Calculated properties

We ran r2SCAN on an O atom (bonded to 2 In, 1 Ga and 1 Zn at 1.85 to 2.51 Å) in amorphous InGaZnO4 (cooled at 3 K/ps) (defect-free, quenched sample 3) (remark: such values missed their lab check; a learned potential made the glass; the sign means little, as η is near 1) and found that its ¹⁷O C_Q is 3.73 MHz and its quadrupolar asymmetry is 0.98.

When tetrakis(dimethylamido)hafnium adsorbed on SiOCH, modeled as methylated amorphous SiO$_{2}$ with 2.8 Si-CH$_{3}$ and 1.4 OH per nm² (1.45 nm² supercell) is calculated with transition-state theory on ωB97M-V//r2SCAN+rVV10 (remark: not checked against measurements; one patch of a glass that a learned potential made; the slab may have a lower form), the activation energy for molecular desorption from the Arrhenius equation at 250 °C is 1.21 eV, the log10 k$_{des}$ (k$_{des}$ in s⁻¹) for desorption of the intact molecule at 150 °C is 7.8, the log10 k$_{des}$ (k$_{des}$ in s⁻¹) for desorption of the intact molecule at 250 °C is 10.6 and the log10 k$_{des}$ (k$_{des}$ in s⁻¹) for desorption of the intact molecule at 350 °C is 12.5.